DFT results

When AgAu$_{6}$Sc$_{7}$O$_{14}$ (space group R$\bar{3}$) is calculated with r2SCAN, the cell volume per atom is 14 Å3/atom.
When LaYTeO$_{6}$ (space group P321) is calculated with HSE06, the calculated minimum vertical gap between the valence and conduction bands is 5.25 eV.
We ran r2SCAN on Cs$_{2}$Ba$_{2}$TiNb$_{2}$O$_{10}$ (space group Cmcm) and found that its mean surface energy of the equilibrium morphology is 0.21 J/m2, its percentage of total facet area from the dominant form in the equilibrium morphology is 82 % and its equilibrium crystal shape (ECS) flatness is 7.89.
We ran r2SCAN on ZrTaC (space group C2/m) and found that its magnetic moment is 0.0 μB/atom.
When ScMg$_{5}$ (space group P3m1) is calculated with r2SCAN, the calculated energy gap is 0.0 eV.
We ran HSE06 on Ti$_{2}$Ta$_{2}$O$_{9}$ (space group C2/c) and found that its calculated energy gap is 3.9 eV.
We ran r2SCAN on MgPt$_{2}$Ru$_{2}$IrO$_{12}$ (space group Cmmm) and found that its cell volume per atom is 11 Å3/atom.
When MoTc$_{2}$Al (space group Fm$\bar{3}$m) is calculated with r2SCAN, the K$_{0}$ is 256 GPa.